Simulation summary

According to hybrid DFT (HSE06), TiMoSi4 (space group F222, orthorhombic) has a computed energy gap of 0.00 eV.
According to hybrid DFT (HSE06), Si5C3Ge2 (space group I-4m2, tetragonal) (-1.6% biaxial strain in the (001) plane) has a volume of 13.7 Å³/atom.